monoclinic Ga₂O₃, beryllium–sulfur defect pair (Be_Ga–S_O), charge 0, spin 1/2, on the Ga site with 4 O at a mean 1.84 Å and the O site with 3 Ga at a mean 1.91 Å, about Cs symmetry, nucleus: Ga with 5 O at 1.93 to 2.11 Å and 1 S at 2.32 Å, 2.32 Å from the atom with the most spin, mean of 2 alike by r²SCAN on HSE06 geometries (remark: this charge is never the stable one; the isotropic part lacks core polarization; in a test radical the isotropic part was over 25% off the all-electron value) → isotropic ⁶⁹Ga hyperfine coupling a -54.2 MHz, axial ⁶⁹Ga hyperfine coupling b (A∥ = a + 2b) -1.16 MHz
GaN, manganese–hydrogen defect pair (Mn_Ga–Hᵢ), charge +1, spin 2, about Cs symmetry, nucleus: Ga with 4 N at 1.91 to 1.99 Å and 1 Mn at 2.72 Å, 2.72 Å from the atom with the most spin, mean of 2 alike by r²SCAN on HSE06 geometries (remark: the isotropic part lacks core polarization; in a test radical the isotropic part was over 25% off the all-electron value) → isotropic ⁶⁹Ga hyperfine coupling a 9.40 MHz, axial ⁶⁹Ga hyperfine coupling b (A∥ = a + 2b) 1.05 MHz